Calculated properties

Task: estimate the vdW-DF3-opt2 result for ordered CuGaSe1.5S0.5 (C2, #5) (remark: doubtful: it includes the strain energy of another functional's geometry).
Answer: mixing enthalpy with respect to I-42d CuGaSe2 and I-42d CuGaS2 3.652 meV/atom